First-principles data

amorphous InGaO_x (In/Ga = 3/1), Ga atom (with a share of the trapped electrons; neighbours O at 1.88, 1.90 and 1.93 Å; nearest metal In at 2.69 Å; 1.7 Å from the defect) at an O vacancy holding one H (charge -1; as H on metal; the missing O was bonded to 1 In and 2 Ga; nearest metals Ga at 1.7 Å, Ga at 1.9 Å, In at 2.0 Å, In at 3.2 Å and Ga at 3.2 Å) | HSE06 ΔSCF on r2SCAN geometries (remark: not checked against measurements; a learned potential made the glass; it may ionize in a larger cell; metals trap two of the electrons, and in HSE06 such forms are almost never as stable as charge +1; without the cell's charged background, about 0.2 eV higher per unit of positive charge) | ΔBE(Ga 2p) relative to the Ga mean in the defect-free film: -0.81 eV
alpha-Al<sub>2</sub>O<sub>3</sub>, gallium-on-aluminum substitution (Ga<sub>Al</sub>), uncharged defects, mean over crystal directions | r2SCAN + T-matrix and Boltzmann transport (remark: this method missed its lab check) | n<sub>defect</sub> for a 10% reduction in κ<sub>L</sub> at room temperature: 6e+19 per cm³
bare Ir(111), surface Ir atom (bonded to 9 Ir, and to Al of the adsorbate; level with the adsorbate-free surface's top heavy atom) beside intact adsorbed AlMeCl2, coverage 0.98 per nm² | RPBE ΔSCF on r2SCAN+rVV10 geometries (remark: its lab check passed, but had no case like this) | Ir 4f7/2 core-level binding energy relative to E<sub>F</sub> (calibrated against one experimental peak): 60.30 eV | Ir 4f7/2 CLS relative to the substrate component: -0.51 eV
a-HfO<sub>2</sub> with 6.7 surface OH sites per nm², band of the O-H stretch of hydrogen-bonded OH bonded to Hf (one mode per cell), in-plane cell area of 1.2 nm² | PBEsol (remark: not checked against measurements; one small patch, and a learned potential made the glass; rough, from few k-points) | integrated IR absorption intensity per cell, summed over both in-plane polarisations: 440 km/mol
hydroxylated monoclinic ZrO2(-111), with 4.5 bridging OH per nm², reaction [C5H13O2Si]* + Ru(EtCp)2 → EtCp* + [C5H13O2Si]Ru(EtCp)* (Ru(EtCp)2 = bis(ethylcyclopentadienyl)ruthenium) at a full inhibitor layer of trimethoxy(propyl)silane (bound by Si(nPr)(OMe)3 + H* → SiC5H13O2* + CH4O; 2.3 per nm²), 1.33 nm² cell, gas at 10 Pa | transition-state theory on HSE06-D3(BJ)//r2SCAN+rVV10 (remark: not checked against measurements; from a constrained structure, not a true saddle; its electronic state is in doubt; with estimated vibrations) | decadic logarithm of the rate coefficient in s⁻¹ for reaction out of the adsorbed state at 250 °C: -40.3
gas-phase dissociation Si(NMe2)2 → Si(NMe2) + NMe2 | ωB97M-V//ωB97X-D3(BJ) (remark: not checked against measurements) | 0 K bond dissociation energy: 3.60 eV
the gas-phase dissociative electron attachment e⁻ + GeMe(CF3) → Ge(CF3)⁻ + CH3 | B2GP-PLYP-D3(BJ)//ωB97X-D3(BJ) (remark: not checked against measurements) | thermochemical threshold E<sub>th</sub>(0 K): 1.06 eV
Ag in Fm-3m, No. 225, pure shear stress on the (001) plane in the [100] direction | PBEsol | τ<sub>true</sub> at shear strain γ = 14%: 2.95 GPa
wurtzite AlN with Ti on 2.08% of the cation sites and C on 2.08% of the anion sites, stress-free, one quasi-random Al47TiCN47 cell | LDA | longitudinal wave velocity along the c axis at constant electric displacement: 10.81 km s⁻¹
gaseous CoClBr2⁺, quartet, rearranged, cation of: dibromochlorocobalt | ωB97X-D3(BJ) | E<sub>ZPE</sub>: 0.073 eV
InGaZnO<sub>4</sub> in the amorphous phase, O atom (bonded to 1 In, 2 Ga and 2 Zn; 3.98 Å from the defect) at interstitial H (charge +1; as a hydroxyl; nearest metals Ga at 2.3 Å, Zn at 2.6 Å, In at 2.8 Å, In at 2.9 Å and In at 3.0 Å) | LAK on r2SCAN geometries (remark: such values missed their lab check; a learned potential made the glass; includes a lasting rearrangement of the glass) | ¹⁷O quadrupolar coupling constant C_Q: 1.80 MHz
Hf<sub>0.5</sub>Zr<sub>0.5</sub>O<sub>2</sub> in the polar orthorhombic Pca2_1 structure with La replacing 3.12% and Sc replacing 3.12% of the cations, charge-balanced by vacancies on 1.56% of the O sites, 0 GPa, Hf<sub>15</sub>Zr<sub>15</sub>LaScO<sub>63</sub> quasirandom supercell, single configuration, single domain, 1-axis on the long axis, 3-axis on the polarization vector as defined from cubic fluorite | r²SCAN (remark: not checked against measurements) | elastic modulus C44: 87 GPa | elastic modulus C55: 81 GPa | elastic modulus C66: 114 GPa
gas-phase ion-pair formation e⁻ + SiMeBr → SiMe⁺ + Br⁻ + e⁻ | r2SCAN-D4//ωB97X-D3(BJ) (remark: not checked against measurements) | thermochemical threshold E<sub>th</sub>(0 K): 7.71 eV
gaseous hexacarbonylmolybdenum (Mo(CO)6), Mo atom (bonded to 6 C), single molecule in vacuum | r2SCAN ΔSCF on r2SCAN+rVV10 geometries (remark: its lab check passed, but lacked some of these elements; its calibration, in a metal, may not carry over; less sure for a transition metal in a compound) | vacuum-referenced Mo 3d5/2 core-level binding energy calibrated against one experimental peak: 234.85 eV
CHCHCHC_ads on rhodium (111) | optB88-vdW//rev-vdW-DF2 (remark: the same calculation in rev-vdW-DF2 missed its lab check) | E<sub>f</sub> (vs. CH<sub>4</sub>(g), H<sub>2</sub>(g)): 3.88 eV
the gas-phase ligand exchange Rh(CH2CHCH2)(CO)2 + AlCl3 → RhCl(CO)2 + Al(CH2CHCH2)Cl2 | PW6B95-D3(BJ)//ωB97X-D3(BJ) (remark: not checked against measurements) | H(products) − H(reactants) at 298 K: 160.9 kJ mol⁻¹
Mo((CH3)3CN)2(N(CH3)2)2 adsorbed on Mo(110) precovered with 4.6 CN per nm², 1.75 nm² cell | rev-vdW-DF2 (remark: the surface itself rearranges; the layer rearranges into a higher form than its reference, and a lower one may exist) | shortest bond from adsorbate Mo to surface Mo: 2.67 Å | smallest bond length between N of the adsorbate and Mo of the surface: 1.96 Å | smallest bond length between C of the adsorbate and Mo of the surface: 2.67 Å | longest C–C bond in the adsorbed species: 1.55 Å | maximum Mo-N bond length within the adsorbate: 2.19 Å | maximum C-N bond length within the adsorbate: 1.50 Å
SiCl<sub>2</sub>I(ads) → SiClI(ads) + Cl(ads) on Si-terminated tetragonal WSi<sub>2</sub>(112) | rev-vdW-DF2 (remark: not checked against measurements) | reaction energy with each species adsorbed separately: -0.47 eV
isolated Cu_ad on Co(0001) with a 1/4 ML I adlayer | r2SCAN+rVV10 (remark: this method missed its lab check on metal adatoms; the added element's arrangement is assumed) | adatom binding energy relative to the free atom (negative = bound): -3.501 eV
the aqueous reaction Si(OH)2(OSiH3)(CH2CH3) + H2O → Si(OH)3(CH2CH3) + SiH3(OH), undissociated molecules at 1 mol/L in pure water, no explicit solvent | DLPNO-CCSD(T)/CBS//B3LYP-D4 plus ωB97M-V/SMD solvation (remark: checked against only a few measurements) | G(products) − G(reactants) at 25 °C: 8.4 kJ mol⁻¹
the gas-phase reaction Si(tBu)Cl3 → SiHCl3 + Me2C=CH2 | ωB97M-V//PBE0-D3(BJ) (remark: not checked against measurements) | molar enthalpy of reaction, Δ_rH_m, at 298 K: 129.8 kJ mol⁻¹ | ΔG (298 K, 1 bar): 76 kJ mol⁻¹ | ΔG (500 K, 1 bar): 38 kJ mol⁻¹ | ΔG (700 K, 1 bar): 1 kJ mol⁻¹
an isolated pair of neutral Ne and Cr atoms, lowest electronic state found, relative to the separate atoms | scalar-relativistic LDA (remark: not checked against measurements) | pair potential V(r) at r = 2.6 Å: 0.028 eV | pair potential V(r) at r = 2.8 Å: -0.007 eV
β-Ga<sub>2</sub>O<sub>3</sub> in C2/m, No. 12, tellurium-on-oxygen substitution (Te<sub>O</sub>), 3-coordinate O site, mean O–Ga bond length 1.91 Å, spin-only moments 0 μB (charge +2) and 1 μB (charge +1) | HSE06 (remark: a lower electronic state was found; one charge is never the lowest (negative U); one vibration describes it poorly; the host also self-traps holes; such barriers missed their lab check, and real ones can be far lower) | ΔE<sub>b</sub> for hole capture, q = +1 (classical, from potential energy curves along the configuration coordinate): 0.16 eV | Marcus activation energy for hole capture by the defect in charge state +1: 0.04 eV
Zr impurity at the Sigma 11 (113) symmetric tilt boundary about [1-10] in fcc Cu, A = 0.85 nm² per solute | r²SCAN (remark: not checked against measurements) | FS segregation energy with the solute in its most stable site on either fracture surface, substitutional site in bulk Cu as zero (negative = bound): -0.55 eV